compound & space group & case & measured & theory & result \\
\hline
In3B2N5 & R3m & - & - & PBE & mass density 6.077 g/cm3; average distance from each atom to its closest neighbor 1.806 angstrom; unit cell dimension a 3.212 angstrom; length of lattice vector c 40.02 angstrom; average B-site bond length (4 nearest neighbors) 1.810 angstrom \\
Cu1 Mn1 O4 Pb2 & P4/mmm & - & - & PBE & mass density 8.247 g/cm3; average distance from each atom to its closest neighbor 2.078 angstrom; unit cell dimension a 3.811 angstrom; length of lattice vector c 8.276 angstrom; average Cu-site bond length (2 nearest neighbors) 1.824 angstrom \\
Bi1 Mg1 Mn1 & F-43m & - & - & PBEsol & mass density 7.016 g/cm3; average distance from each atom to its closest neighbor 2.809 angstrom; unit cell dimension a 6.486 angstrom; average Mn-site bond length (8 nearest neighbors) 2.809 angstrom \\
Al2 Ca1 Hf1 O6 & I-42m & - & - & r2SCAN & mass density 6.311 g/cm3; average distance from each atom to its closest neighbor 1.946 angstrom; unit cell dimension a 5.132 angstrom; length of lattice vector c 7.364 angstrom; average Ca-site bond length (12 nearest neighbors) 2.611 angstrom \\
Ag2 Sr1 Te4 Zr1 & Cmm2 & - & - & PBE & mass density 5.724 g/cm3; average distance from each atom to its closest neighbor 2.840 angstrom; unit cell dimension a 9.008 angstrom; b-axis lattice constant 10.31 angstrom; length of lattice vector c 5.654 angstrom; average Sr-site bond length (10 nearest neighbors) 3.484 angstrom \\
C8 Si7 Zr1 & P3m1 & - & - & PBE & mass density 3.566 g/cm3; average distance from each atom to its closest neighbor 1.917 angstrom; unit cell dimension a 3.141 angstrom; length of lattice vector c 20.92 angstrom; average Zr-site bond length (4 nearest neighbors) 2.131 angstrom \\
C6 Mo1 Ta4 W1 & P3m1 & - & - & PBE & mass density 13.61 g/cm3; average distance from each atom to its closest neighbor 2.214 angstrom; unit cell dimension a 3.140 angstrom; length of lattice vector c 15.37 angstrom; average Mo-site bond length (6 nearest neighbors) 2.210 angstrom \\
Cu5 Mg3 O8 & Pm & - & - & PBEsol & mass density 4.736 g/cm3; average distance from each atom to its closest neighbor 1.938 angstrom; unit cell dimension a 7.353 angstrom; b-axis lattice constant 3.247 angstrom; length of lattice vector c 7.622 angstrom; angle between the a and c axes of the conventional cell 92.12 deg \\
InGa2N3 & Imm2 & - & - & PBE & mass density 6.271 g/cm3; average distance from each atom to its closest neighbor 1.999 angstrom; unit cell dimension a 3.319 angstrom; b-axis lattice constant 10.00 angstrom; length of lattice vector c 4.727 angstrom; average N-site bond length (4 nearest neighbors) 2.044 angstrom \\
Al1 As4 Ga2 In1 & R3m & - & - & r2SCAN & mass density 4.986 g/cm3; average distance from each atom to its closest neighbor 2.480 angstrom; unit cell dimension a 4.085 angstrom; length of lattice vector c 80.33 angstrom; average As-site bond length (4 nearest neighbors) 2.506 angstrom \\
Mo5 Si8 Ta3 & Pmm2 & - & - & PBE & mass density 8.434 g/cm3; average distance from each atom to its closest neighbor 2.556 angstrom; unit cell dimension a 3.052 angstrom; b-axis lattice constant 7.470 angstrom; length of lattice vector c 10.77 angstrom; average Mo-site bond length (12 nearest neighbors) 2.808 angstrom \\
In2 Tl1 & P6/mmm & - & - & PBE & mass density 8.261 g/cm3; average distance from each atom to its closest neighbor 3.228 angstrom; unit cell dimension a 5.444 angstrom; length of lattice vector c 3.399 angstrom; average In-site bond length (11 nearest neighbors) 3.424 angstrom \\
O8 Si3 Ti1 & C2 & - & - & LDA & mass density 2.183 g/cm3; average distance from each atom to its closest neighbor 1.625 angstrom; b-axis lattice constant 7.508 angstrom; angle between the a and c axes of the conventional cell 90.00 deg; average Ti-site bond length (4 nearest neighbors) 1.789 angstrom \\
AgMg & Pm-3m & - & density 6.042 g/cm³ (single crystal, 298 K), a = 3.305 Å (CsCl type (B2)) & LDA & mass density 6.456 g/cm3; average distance from each atom to its closest neighbor 2.805 angstrom; unit cell dimension a 3.239 angstrom; average Mg-site bond length (8 nearest neighbors) 2.805 angstrom \\
Ag1 Co1 & P-6m2 & - & - & PBEsol & mass density 10.06 g/cm3; average distance from each atom to its closest neighbor 2.666 angstrom; unit cell dimension a 2.666 angstrom; length of lattice vector c 4.473 angstrom; average Ag-site bond length (12 nearest neighbors) 2.690 angstrom \\
Cd2 S1 Te1 & P3m1 & - & - & PBEsol & mass density 5.434 g/cm3; average distance from each atom to its closest neighbor 2.600 angstrom; unit cell dimension a 4.354 angstrom; length of lattice vector c 7.157 angstrom; average Cd-site bond length (4 nearest neighbors) 2.679 angstrom \\
Hf3N4 & Fd-3m & - & Hf3N4 (cubic (c-Hf3N4), I-43d): density 13.06 g/cm³ & PBE & mass density 10.42 g/cm3; average distance from each atom to its closest neighbor 2.126 angstrom; unit cell dimension a 9.102 angstrom; average Hf-site bond length (first coordination sphere) 2.178 angstrom \\
Pb1 Sb1 & P4/mmm & - & - & PBEsol & mass density 8.954 g/cm3; average distance from each atom to its closest neighbor 3.104 angstrom; unit cell dimension a 3.104 angstrom; length of lattice vector c 6.333 angstrom; average Pb-site bond length (6 nearest neighbors) 3.125 angstrom \\
L12 Ni3Mn & Pm-3m & - & a = 3.59 Å (L1_2) & PBEsol & mass density 8.899 g/cm3; average distance from each atom to its closest neighbor 2.479 angstrom; unit cell dimension a 3.506 angstrom; average Mn-site bond length (12 nearest neighbors) 2.479 angstrom \\
pyrochlore Cd2Ta2O7 & - & ε_biax = -1.5% in the (001) plane & - & PBEsol & mass density 8.415 g/cm3; average distance from each atom to its closest neighbor 2.035 angstrom; smallest first-neighbour distance of oxygen 1.951 angstrom; d_max from O to its first coordination shell 2.237 angstrom; strain perpendicular to the (001) plane 1.251 % \\
rock-salt GeTe & - & - & density 6.19 g/cm³ (β, cubic), a = 6 Å (cubic rock-salt) & PBEsol & mass density 6.467 g/cm3; average distance from each atom to its closest neighbor 2.951 angstrom; unit cell dimension a 5.903 angstrom; average Te-site bond length (6 nearest neighbors) 2.951 angstrom \\
Mn2CoNi & P2/m & - & - & PBEsol & mass density 9.288 g/cm3; average distance from each atom to its closest neighbor 2.419 angstrom; unit cell dimension a 4.188 angstrom; b-axis lattice constant 2.421 angstrom; length of lattice vector c 4.249 angstrom; angle between the a and c axes of the conventional cell 109.3 deg \\
Pb4 S3 Se1 & I4/mmm & - & - & PBEsol & mass density 7.913 g/cm3; average distance from each atom to its closest neighbor 2.956 angstrom; unit cell dimension a 5.950 angstrom; length of lattice vector c 23.80 angstrom \\
Ag3 Fe1 & Fm-3m & - & - & PBE & mass density 9.442 g/cm3; average distance from each atom to its closest neighbor 2.788 angstrom; unit cell dimension a 6.439 angstrom; average Ag-site bond length (8 nearest neighbors) 2.788 angstrom \\